Q: What does transition-state theory on RPBE with PBEsol's prefactor give for a single Hf adatom at an A step (with a square microfacet) of Rh(111) (remark: the same calculation in r2SCAN+rVV10 missed its lab check on barriers)?
A: The rate per path of hopping on the terrace (25 °C) is 2e+07 s⁻¹, the rate per path of hopping on the terrace (100 °C) is 2e+08 s⁻¹, the rate per path of hopping on the terrace (250 °C) is 2.8e+09 s⁻¹ and the rate per path of hopping on the terrace (400 °C) is 1.2e+10 s⁻¹.

Q: What does transition-state theory on r2SCAN+rVV10 with PBEsol's prefactor give for Ru/Pd(111) (single adatom, B step, triangular microfacet) (remark: this method missed its lab check on barriers; the adatom is metastable, as it's lower once it enters or rearranges the surface; the slab's magnetism may be an artefact; only a scale, as the barrier is under 3 kT)?
A: The rate per path of hopping on the terrace (250 °C) is 2.5e+11 s⁻¹ and the rate per path of hopping on the terrace (400 °C) is 4.1e+11 s⁻¹.

Q: What does transition-state theory on RPBE with r2SCAN+rVV10's prefactor give for Bi/Al(111) (single adatom, B step, triangular microfacet) (remark: the same calculation in r2SCAN+rVV10 missed its lab check on barriers)?
A: The rate per path of hopping on the terrace (25 °C) is 1.9e+09 s⁻¹, the rate per path of hopping on the terrace (100 °C) is 7.2e+09 s⁻¹ and the rate per path of hopping on the terrace (250 °C) is 3.3e+10 s⁻¹.

Task: estimate the transition-state theory on PBEsol result for a single W adatom at a close-packed step of Nb(110) (remark: the same calculation in r2SCAN+rVV10 missed its lab check on barriers; the adatom is metastable, as it's lower once it enters or rearranges the surface).
Answer: rate per path of hopping on the terrace (25 °C) 11000 s⁻¹, rate per path of hopping on the terrace (100 °C) 470000 s⁻¹, rate per path of hopping on the terrace (250 °C) 3.4e+07 s⁻¹ and rate per path of hopping on the terrace (400 °C) 3.6e+08 s⁻¹

Task: estimate the transition-state theory on r2SCAN+rVV10 with RPBE's prefactor result for a lone Pt adatom at a square-microfaceted A step on Ni(111) (remark: this method missed its lab check on barriers; only a scale, as the barrier is under 3 kT).
Answer: rate per path of hopping on the terrace (250 °C) 8.3e+10 s⁻¹ and rate per path of hopping on the terrace (400 °C) 1.6e+11 s⁻¹

Q: What does transition-state theory on r2SCAN+rVV10 with PBEsol's prefactor give for Bi/Hf(0001) (single adatom, B step, triangular microfacet) (remark: this method missed its lab check on barriers; the slab's magnetism may be an artefact; only a scale, as the barrier is under 3 kT)?
A: The rate per path of hopping on the terrace (250 °C) is 8.6e+10 s⁻¹ and the rate per path of hopping on the terrace (400 °C) is 1.5e+11 s⁻¹.

Task: estimate the transition-state theory on PBEsol with r2SCAN+rVV10's prefactor result for a lone Mn adatom at a square-microfaceted A step on Cu(111) (remark: the same calculation in r2SCAN+rVV10 missed its lab check on barriers; only a scale, as the barrier is under 3 kT).
Answer: rate per path of hopping on the terrace (25 °C) 4.2e+11 s⁻¹, rate per path of hopping on the terrace (100 °C) 5.5e+11 s⁻¹, rate per path of hopping on the terrace (250 °C) 7.4e+11 s⁻¹ and rate per path of hopping on the terrace (400 °C) 8.8e+11 s⁻¹

Q: What does transition-state theory on RPBE with r2SCAN+rVV10's prefactor give for a single Fe adatom at a B step (with a triangular microfacet) of Ir(111) (remark: the same calculation in r2SCAN+rVV10 missed its lab check on barriers)?
A: The rate per path of hopping on the terrace (25 °C) is 2.6e+08 s⁻¹, the rate per path of hopping on the terrace (100 °C) is 1.7e+09 s⁻¹, the rate per path of hopping on the terrace (250 °C) is 1.4e+10 s⁻¹ and the rate per path of hopping on the terrace (400 °C) is 4.7e+10 s⁻¹.

Q: What does transition-state theory on RPBE with PBEsol's prefactor give for a single Zn adatom at a B step (with a triangular microfacet) of Ru(0001) (remark: the same calculation in r2SCAN+rVV10 missed its lab check on barriers; only a scale, as the barrier is under 3 kT)?
A: The rate per path of hopping on the terrace (100 °C) is 1.5e+11 s⁻¹, the rate per path of hopping on the terrace (250 °C) is 3.1e+11 s⁻¹ and the rate per path of hopping on the terrace (400 °C) is 4.6e+11 s⁻¹.

Task: estimate the transition-state theory on PBEsol with r2SCAN+rVV10's prefactor result for Nb/Au(111) (single adatom, B step, triangular microfacet) (remark: the same calculation in r2SCAN+rVV10 missed its lab check on barriers; only a scale, as the barrier is under 3 kT).
Answer: rate per path of hopping on the terrace (400 °C) 1.9e+11 s⁻¹

Q: What does transition-state theory on RPBE with r2SCAN+rVV10's prefactor give for a single In adatom at an A step (with a square microfacet) of Os(0001) (remark: the same calculation in r2SCAN+rVV10 missed its lab check on barriers; only a scale, as the barrier is under 3 kT)?
A: The rate per path of hopping on the terrace (25 °C) is 3e+11 s⁻¹, the rate per path of hopping on the terrace (100 °C) is 3.9e+11 s⁻¹, the rate per path of hopping on the terrace (250 °C) is 5.2e+11 s⁻¹ and the rate per path of hopping on the terrace (400 °C) is 6.2e+11 s⁻¹.